When V3IrC in Pm-3m is calculated with r2SCAN, the site magnetic moment (max.) is 0.38 μ_B, the saturation magnetisation μ_0M_s is 0.28 T, the unsigned degree of spin polarisation at EF is 20 % and the E(lowest non-FM order) − E(FM) is 0.3 meV per magnetic atom. We ran rev-vdW-DF2 on KBe4As2Se2 in Amm2 and found that its magnetization M is 0.0 μB per atom. When P3N3Br6Cl2 in Cm is calculated with r2SCAN+D4, the ρ is 2.92 g/cm³ and the ΔE vs. competing phases is 82 meV per atom. We ran HSE06 on AuICl in I-42d and found that its calculated minimum vertical gap between the valence and conduction bands is 1.11 eV. When Ba3Au4Se4F2 in Fmmm is calculated with r2SCAN+rVV10, the magnetization M is 0.0 μB per atom. We ran r2SCAN on NaRe3O2N4 in C2/c and found that its bulk modulus K is 107 GPa. Measurements on KCl (NaCl structure, Fm-3m) find a band gap of 8.5 eV (approximate value). We ran PBE on zinc blende potassium chloride and found that its calculated minimum vertical gap between the valence and conduction bands is 4.76 eV. When LaCo8BeSi4 in I4/mcm is calculated with r2SCAN, the site magnetic moment (max.) is 1.56 μ_B, the saturation magnetisation μ_0M_s is 0.57 T, the unsigned degree of spin polarisation at EF is 16 % and the E(lowest non-FM order) − E(FM) is 5.3 meV per magnetic atom. When LiCu3Si in Fm-3m is calculated with r2SCAN, the mean atomic volume is 12 Å³ per atom. We ran PBE on CaBeSi in P63/mmc and found that its ρ is 2.25 g/cm³, its ΔE vs. competing phases is 26 meV per atom, its atomisation energy per atom is 3.74 eV atom⁻¹ and its electronic density of states at the Fermi level N(EF) is 0.28 per eV per atom. We ran r2SCAN+rVV10 on Hf5AlTe2 in I4/mcm and found that its magnetization M is 0.0 μB per atom. In experiments on RhI3 (C2/m), the formation enthalpy is -40 kcal/mol, or -0.434 eV/atom (298 K). When RhI3 in C2/m (no spin) is calculated with r2SCAN+rVV10, the formation energy from the elements is -0.4 eV atom⁻¹. We ran r2SCAN+rVV10 on Ag3TeBr in R32 and found that its magnetization M is 0.0 μB per atom. We ran r2SCAN on KMoO3 in Pm-3m and found that its formation energy from the elements is -2.2 eV atom⁻¹. We ran r2SCAN on YAsS in P21/m and found that its ρ is 5.19 g/cm³, its atomisation energy per atom is 5.11 eV atom⁻¹ and its electronic density of states at the Fermi level N(EF) is 0.01 per eV per atom. When CeTa4B5 in Cmmm is calculated with PBE, the ρ is 11.85 g/cm³, the ΔE vs. competing phases is 16 meV per atom, the atomisation energy per atom is 7.54 eV atom⁻¹ and the electronic density of states at the Fermi level N(EF) is 0.37 per eV per atom.